Calculated properties

According to r²SCAN, Ba2NiPtN [P4/mmm] has a nearest-neighbour bond length d(Ni–N) of 1.77 Å, a nearest-neighbour bond length d(Ba–N) of 2.83 Å and a nearest-neighbour bond length d(Ba–Pt) of 3.34 Å.

According to r²SCAN+rVV10, ZrSnTe4 [Cmc2_1, #36] has a ΔE_hull of 5 meV/atom, an atomisation energy per atom of 3.89 eV atom⁻¹, a density of 6.23 g/cc and a formation energy with SOC of -0.636 eV atom⁻¹.